Simulation summary

- Hf6NiGe2 [No. 189]: WC electronic DOS in a window of about ±0.2 eV centered on the Fermi energy 0.949 states/eV per atom
- YZrAs2 [No. 166]: LDA (VWN) electronic DOS in a window of about ±0.2 eV centered on the Fermi energy 0.443 states/eV per atom, mean carrier speed at the Fermi energy 5.600 10⁵ m/s
- ZnPbPAs [No. 160]: AM05 electronic DOS in a window of about ±0.2 eV centered on the Fermi energy 0.092 states/eV per atom
- HfPd [No. 63]: DFT (r2SCAN) electronic DOS in a window of about ±0.2 eV centered on the Fermi energy 0.574 states/eV per atom, mean carrier speed at the Fermi energy 3.584 10⁵ m/s
- ScNiCoIn [No. 216]: WC electronic DOS in a window of about ±0.2 eV centered on the Fermi energy 0.605 states/eV per atom, mean carrier speed at the Fermi energy 3.716 10⁵ m/s, spin polarization ratio near the Fermi energy -1.39 %, maximum local spin moment 0.768 Bohr magnetons
- ZnPbAs2 [R3m], on the lattice of ZnSnAs2: DFT (LDA) electronic DOS in a window of about ±0.2 eV centered on the Fermi energy 0.131 states/eV per atom
- TiSTe [No. 156]: r²SCAN+rVV10 electronic DOS in a window of about ±0.2 eV centered on the Fermi energy 0.456 states/eV per atom
- Ta5W [P4/mmm]: DFT (r2SCAN) electronic DOS in a window of about ±0.2 eV centered on the Fermi energy 1.069 states/eV per atom
- W5Ag [No. 65], +2% biaxial strain in the (001) plane, other dimensions held: DFT (PBEsol) electronic DOS in a window of about ±0.2 eV centered on the Fermi energy 0.940 states/eV per atom, elastic strain energy 24.31 meV/atom, avg. in-plane stress (+ = tension) 11.48 GPa
- Ti4AgSiN2 [No. 187]: DFT (r2SCAN) electronic DOS in a window of about ±0.2 eV centered on the Fermi energy 0.423 states/eV per atom
- ScB2 [P6/mmm], on the lattice of AlB2: WC+SOC electronic DOS in a window of about ±0.2 eV centered on the Fermi energy 0.277 states/eV per atom, mean carrier speed at the Fermi energy 6.379 10⁵ m/s
- 3R-NbSe2, +0.5% biaxial strain in the (0001) plane: DFT (LDA) electronic DOS in a window of about ±0.2 eV centered on the Fermi energy 0.890 states/eV per atom, mean carrier speed at the Fermi energy 2.654 10⁵ m/s, elastic strain energy 0.564 meV/atom, avg. in-plane stress (+ = tension) 0.942 GPa
- Sr2PdAgP2 [No. 187]: DFT (PBEsol) electronic DOS in a window of about ±0.2 eV centered on the Fermi energy 0.224 states/eV per atom, shear modulus (VRH average) 39.06 GPa, Young's modulus E in the Hill approximation 99.47 GPa, C11 156.6 GPa, C12 73.53 GPa, C13 34.04 GPa
- Pd2Si3 [No. 194]: DFT (r2SCAN) electronic DOS in a window of about ±0.2 eV centered on the Fermi energy 0.257 states/eV per atom
- IrRhZnAl [No. 216], -0.8% biaxial strain in the (110) plane: OFR2 electronic DOS in a window of about ±0.2 eV centered on the Fermi energy 0.248 states/eV per atom, mean carrier speed at the Fermi energy 9.157 10⁵ m/s, elastic strain energy 2.561 meV/atom, avg. in-plane stress (+ = tension) -3.579 GPa
- AgY2 [No. 123], on the lattice of MgY2: HSEsol+SOC electronic DOS in a window of about ±0.2 eV centered on the Fermi energy 1.039 states/eV per atom